Computed values

Crystal; Space group; Functional; Result; experiment
VFeB; P-62m; PBE; heat of formation -0.58 eV/atom; -
Ca2 Ir1 Si2; Immm, no. 71; r2SCAN; heat of formation -0.79 eV/atom; -
La1 S4 Sc1; P2_1, no. 4; r2SCAN+rVV10; magnetization M 0.00 μB per atom; -
LiLaAu2O5; P1; r2SCAN; calculated min. direct gap 1.74 eV; -
Lu2O2IBr; P2/m; HSEsol; heat of formation -2.96 eV/atom; -
Ba1 Se4 Ta2; Cmm2, no. 35; HSE06; calculated min. direct gap 0.97 eV; -
Y4MnFe3O12; P-1; r2SCAN; calculated E_gap 0.14 eV; -
Cl5 Gd3 O2; P2_1/m, no. 11; r2SCAN+rVV10; heat of formation -3.10 eV/atom; -
F2 Fe5 Ni1 O6; R-3m, no. 166; r2SCAN; magnetization M 0.43 μB per atom; -
Bi1 Mn1; P6_3/mmc, no. 194; r2SCAN; magnetization M 2.02 μB per atom; Bi1 Mn1 (low-temperature phase, P63/mmc): saturation moment per atom 1.98 μB
Mn1 O8 Sn1 Sr4; P4/mmm, no. 123; r2SCAN+U; magnetization M 0.00 μB per atom; -
Pt1 Tm3; Pm-3m, no. 221; PBE; "D_calc 12.21 g/cm^3; energy relative to the most stable decomposition products 328 meV per atom; density of states at the Fermi level 1.33 per eV per atom"; -